Q: What does SevenNet-0 (machine-learned potential) give for Al2 Nb1 Rh3 [P4/mmm, tetragonal] (remark: without LO-TO splitting)?
A: The ω_max(Γ) is 383 cm^-1.